Computed values

* Ga4PBi3 (P-43m): DFT (LDA) DOS within ~0.4 eV of E_F 0.106 states/eV per atom
* In2S3 (R-3c), Bi substituting for S, 1 in 18: MACE-MPA-0 (machine-learned potential) substitution energy E_sub 1.77 eV
* GaAlBi2 intermetallic (R3m), Sb_Bi center (next to 3 Al and 1 Ga), 1 in 14: MS-PBEl (remark: doubtful: it includes the strain energy of another functional's geometry) substitution energy E_sub -0.45 eV
* In4Ga4SeSTe6 (Pm): PET-MAD-S 1.6 (machine-learned potential) formation energy from the elements -0.34 eV atom⁻¹
* AuAg4Sn intermetallic, (010)-oriented slab, about 9 Å thick (on the ordered crystal's own axes), with Sb for the outermost Sn: DFT-HSE06 vacuum work function 4.38 eV
* scandium selenide Sc2Se (P63/mmc), (10-10) surface, 9.2 Å film: DFT (LDA) vacuum work function 3.17 eV
* Y2Ge3N4O3, (100)-oriented slab, about 8 Å thick (on the ordered crystal's own axes), with P for the outermost N: DFT-PBEsol VBM depth below vacuum 5.43 eV
* Ti6CN2(001) slab (P42/mnm), 4.6 Å film: r2SCAN+D3(BJ)-ATM vacuum work function 3.24 eV
* Lu2Si2O7 (C2/m), Rh substituting for Lu, 1 in 6: DFT-HSE06 substitution energy E_sub 8.40 eV
* magnesium zinc oxide Mg3Zn5O8 (R3m), Ca_Mg center (site 3 of 3), 1 in 9: DFT-r2SCAN computed maximum bandgap in the neighbourhood of the Fermi energy 1.601 eV, computed gap between the highest occupied and lowest unoccupied levels 1.601 eV
* Sc2S2Te (Immm), (010) surface, 12.6 Å film: HISS computed minimum direct energy gap 2.525 eV
* indium rhodium bromide InRhBr6 (C2): r2SCAN+rVV10 m_e* 2.13 m0
* ZrMo2VS8 (Pmm2), Cl substituting for S (next to 2 Mo and 1 V), 1 in 16: MS-B86bl (remark: doubtful: it includes the strain energy of another functional's geometry) substitution energy E_sub -0.27 eV
* Ca3Zr3Te3S2O16 (P1), close pair: DFT-PBEsol defect–defect interaction energy (negative if attractive) 0.229 eV
* YHfPt4Ga2 intermetallic (P-6m2), (11-20) surface, 6.4 Å film: HISS computed energy band gap 0.00 eV
* barium iron bismuth oxide Ba3FeBi2O9 (P-3m1), V_O (q = 0) center (next to 1 Fe), 30-atom cell, from the pure elements: DFT-r2SCAN formation energy 1.48 eV